First-principles data

DFT-PBEsol predicts that Nb2SnCCl2 (P-3m1) (wavelength: 633, thickness: 10) has a lowest of the three principal plasma energies of 0.48 eV, a reflectance R at λ = 633 nm of 61 %, a plasmonic figure of merit −ε′/ε″ at 633 nm of 0.24, a lightness L* of 83, a redness (a*) of -1 and a b* color value (+ yellow, − blue) of 2.
DFT-PBE predicts that Cd2MgSr (Cmcm) (wavelength: 300, thickness: 10) has a lowest of the three principal plasma energies of 3.77 eV, a reflectance R at λ = 300 nm of 52 %, a plasmonic figure of merit −ε′/ε″ at 300 nm of 0.84, a lightness L* of 89, a redness (a*) of 2 and a b* color value (+ yellow, − blue) of 6.
DFT (r2SCAN) predicts that YCa2S3 (P-3m1) has a lowest of the three principal plasma energies of 1.59 eV, a solar absorption efficiency of a flat surface of 58 % and a T_vis (daylight, 200 nm thick film) of 32 %.
DFT (r2SCAN) predicts that SnCa (Cmcm) has a lowest of the three principal plasma energies of 2.29 eV, a solar absorption efficiency of a flat surface of 59 %, a plasmonic figure of merit −ε′/ε″ at 633 nm of 0.00, a reflectance R at λ = 633 nm of 45 %, a T_vis (daylight, 10 nm thick film) of 23 % and a reflectance contrast between polarisations at 633 nm of 12 points.
DFT-PBEsol gives Li6Zr2Pt4Cd3 (I4/mmm) (wavelength: 633, thickness: 10) a lowest of the three principal plasma energies of 4.17 eV, a second-highest principal plasma energy divided by the highest of 1, a reflectance R at λ = 633 nm of 65 %, a plasmonic figure of merit −ε′/ε″ at 633 nm of 0.72, a lightness L* of 82 and a redness (a*) of 0.00.
DFT (r2SCAN) gives IrI3F2 (C2/m) a lowest of the three principal plasma energies of 0.60 eV, a solar absorption efficiency of a flat surface of 58 %, a plasmonic figure of merit −ε′/ε″ at 633 nm of 0.00, a reflectance R at λ = 633 nm of 41 % and a T_vis (daylight, 10 nm thick film) of 62 %.
DFT-PBEsol gives Pb2Pd (Fm-3m) (wavelength: 633, thickness: 10) a lowest of the three principal plasma energies of 7.18 eV, a second-highest principal plasma energy divided by the highest of 1, a reflectance R at λ = 633 nm of 86 %, a plasmonic figure of merit −ε′/ε″ at 633 nm of 2.57, a lightness L* of 92 and a redness (a*) of -3.
DFT (r2SCAN) predicts that MgCuGe (F-43m) has a lowest of the three principal plasma energies of 7.10 eV, a solar absorption efficiency of a flat surface of 30 %, a plasmonic figure of merit −ε′/ε″ at 800 nm of 3.99, a reflectance R at λ = 800 nm of 89 %, a T_vis (daylight, 10 nm thick film) of 82 % and a reflectance contrast between polarisations at 800 nm of 0 points.
r2SCAN+rVV10 gives ZrKS2 (R-3m) a lowest of the three principal plasma energies of 1.11 eV, a solar absorption efficiency of a flat surface of 62 %, a plasmonic figure of merit −ε′/ε″ at 633 nm of 0.00 and a reflectance R at λ = 633 nm of 8 %.
DFT-PBEsol gives Ca2MgHg (Fm-3m) (wavelength: 555, thickness: 10) a lowest of the three principal plasma energies of 5.18 eV, a second-highest principal plasma energy divided by the highest of 1, a reflectance R at λ = 555 nm of 60 %, a plasmonic figure of merit −ε′/ε″ at 555 nm of 0.65, a lightness L* of 83 and a redness (a*) of -3.
DFT (r2SCAN) gives V6Si5 (Ibam) (wavelength: 633, thickness: 10) a lowest of the three principal plasma energies of 1.73 eV, a second-highest principal plasma energy divided by the highest of 0.97, a reflectance R at λ = 633 nm of 53 %, a plasmonic figure of merit −ε′/ε″ at 633 nm of 0.00, a lightness L* of 77 and a redness (a*) of -1.
r2SCAN+rVV10 gives Cu4KS3 (P4/mmm) a lowest of the three principal plasma energies of 1.22 eV, a solar absorption efficiency of a flat surface of 75 %, a plasmonic figure of merit −ε′/ε″ at 633 nm of 0.00 and a reflectance R at λ = 633 nm of 14 %.
DFT (r2SCAN) predicts that PdCaAs (Pnma) has a lowest of the three principal plasma energies of 2.77 eV, a solar absorption efficiency of a flat surface of 54 %, a plasmonic figure of merit −ε′/ε″ at 633 nm of 0.00, a reflectance R at λ = 633 nm of 18 % and a T_vis (daylight, 10 nm thick film) of 61 %.
DFT-PBEsol gives Al3Mg4Ge4 (C2/m) (wavelength: 300, thickness: 10) a lowest of the three principal plasma energies of 3.78 eV, a reflectance R at λ = 300 nm of 76 %, a plasmonic figure of merit −ε′/ε″ at 300 nm of 1.60, a lightness L* of 85, a redness (a*) of -2 and a b* color value (+ yellow, − blue) of -4.
r2SCAN+rVV10 gives TlLi7Se2 (I4/mmm) a lowest of the three principal plasma energies of 0.21 eV, a solar absorption efficiency of a flat surface of 57 %, a plasmonic figure of merit −ε′/ε″ at 633 nm of 0.00 and a reflectance R at λ = 633 nm of 13 %.
DFT (r2SCAN) gives L12 YAl3 (Pm-3m) (wavelength: 555, thickness: 10) a lowest of the three principal plasma energies of 5.93 eV, a second-highest principal plasma energy divided by the highest of 1, a reflectance R at λ = 555 nm of 63 %, a plasmonic figure of merit −ε′/ε″ at 555 nm of 0.00, a lightness L* of 83 and a redness (a*) of -2.